At the PBEsol level, Br1 F1 Rb1 (I4/mmm, no. 139) shows a mean electron mass of 1.01 electron masses. According to r²SCAN+SOC, Nb11 Ti1 (Cmmm, no. 65) (-2% strain applied along the [100] axis) has a calculated band gap of 0.00 eV. According to PET-MAD-S 1.6 (machine-learned potential), As1 P1 Ta1 (P2/c, no. 13) has a lowest optical phonon at the zone centre (negative if imaginary) of 100.2 cm⁻¹. According to LDA, Au1 C1 Mn1 Sc2 (P4/mmm, no. 123) (remark: not the ground state; doubtful) has a bulk modulus of 160 GPa. According to HSE06, Be4 Se5 Zn1 (I-4m2, no. 119) has a volume of 18.1 Å³ per atom. According to r2SCAN, Ag1 Cd1 Ga1 Se1 Te2 (Cc, no. 9) (ε_biax = +3% in the (100) plane) has a volume of 31.2 Å³ per atom. According to r2SCAN, Ni1 Pt2 Ta1 (Pmmn, no. 59) has an energy of formation of -0.70 eV per atom. According to GW (G0W0@PBEsol), Sr3SnF2 (Cmcm) (at 1 GPa) has a calculated smallest direct gap of 1.540 eV and a median energy of the optical transitions of 2.718 eV. According to PBEsol, Co1 Ge1 Mg1 (P4/nmm, no. 129) has a density of states within about 0.2 eV of the Fermi level of 0.600 states/eV per atom, a shear modulus (Hill average) of 51.52 GPa, a Young's modulus (Hill average) of 132.0 GPa, an elastic constant C11 of 177.1 GPa, an elastic constant C12 of 63.77 GPa and an elastic constant C13 of 64.78 GPa. At the HSEsol level, Ag3 Al1 Ga2 S6 (P31c, no. 159) shows an onset of strong absorption (10 per μm) of 2.945 eV, a reflectance at 589 nm of 25.61 %, a refractive index at 589 nm of 3.050, an extinction coefficient at 589 nm of 0.002, a refractive index at 193 nm of 2.480 and an extinction coefficient at 193 nm of 1.803. At the SCAN+rVV10 level, Co2 Ni9 Pd1 (P4/mmm, no. 123) shows a net moment of 0.89 μB per atom. According to SevenNet-0 (machine-learned potential), Sc3Au2Zn2Ge2 (Cm) has a shear modulus (Hill average) of 22.49 GPa, a Young's modulus (Hill average) of 62.58 GPa, a Poisson's ratio (Hill average) of 0.391, a longitudinal speed of sound in a polycrystal of 3.928 km/s, a transverse speed of sound in a polycrystal of 1.660 km/s and an elastic Debye temperature of 212.4 K. According to PBEsol, In2 Mg1 N4 Si1 (I-42m, no. 121) (ε_biax = +0.8% in the (001) plane) has a volume of 13.0 Å³ per atom. At the PBEsol level, Ti2CSn (Ama2) shows a volume of 18.1 Å³ per atom. At the PBEsol level, Sr2PdH4 (I4/mmm) shows an energy of formation of -0.58 eV per atom. According to LDA, CaTiIrAl (F-43m) has a Poisson's ratio (Hill average) of 0.325, a longitudinal speed of sound in a polycrystal of 5.198 km/s, a transverse speed of sound in a polycrystal of 2.644 km/s and an elastic Debye temperature of 350.4 K.